binary-encounter-Bethe (BEB) theory on Hartree-Fock orbitals with an ωB97M-V threshold run on gaseous Ru(CO)2(tBu-dad), name: dicarbonyl(1,4-di-tert-butyl-1,4-diazabutadiene)ruthenium (remark: not checked against measurements; a ground state's spin is unsure) finished: total electron-impact ionization cross section at 8 eV = 0.400 Å², total electron-impact ionization cross section at 10 eV = 0.852 Å², total electron-impact ionization cross section at 12 eV = 1.74 Å², total electron-impact ionization cross section at 15 eV = 4.53 Å², total electron-impact ionization cross section at 20 eV = 12.0 Å², total electron-impact ionization cross section at 30 eV = 24.3 Å²
binary-encounter-Bethe (BEB) theory on Hartree-Fock orbitals with an ωB97M-V threshold run on gaseous Cu(thd), name: (2,2,6,6-tetramethyl-3,5-heptanedionato)copper (remark: not checked against measurements; its ionization threshold is unsure) finished: total electron-impact ionization cross section at 8 eV = 0.00868 Å², total electron-impact ionization cross section at 10 eV = 0.395 Å²
binary-encounter-Bethe (BEB) theory on Hartree-Fock orbitals with an ωB97M-V threshold run on gaseous CoCp(C2Me2), name: (2-butyne)(cyclopentadienyl)cobalt (remark: not checked against measurements; its ionization threshold is unsure; a ground state's spin is unsure) finished: total electron-impact ionization cross section at 8 eV = 0.0891 Å², total electron-impact ionization cross section at 10 eV = 0.837 Å², total electron-impact ionization cross section at 12 eV = 2.16 Å², total electron-impact ionization cross section at 15 eV = 4.10 Å², total electron-impact ionization cross section at 20 eV = 8.64 Å², total electron-impact ionization cross section at 30 eV = 15.6 Å²
binary-encounter-Bethe (BEB) theory on G0W0 levels//ωB97X-D3(BJ) run on gaseous Cu(Me-amd)2, name: bis(N,N'-dimethylacetamidinato)copper (remark: not checked against measurements) finished: total electron-impact ionization cross section at 8 eV = 0.258 Å², total electron-impact ionization cross section at 10 eV = 1.21 Å², total electron-impact ionization cross section at 12 eV = 2.73 Å², total electron-impact ionization cross section at 15 eV = 5.89 Å², total electron-impact ionization cross section at 20 eV = 13.3 Å², total electron-impact ionization cross section at 30 eV = 24.1 Å²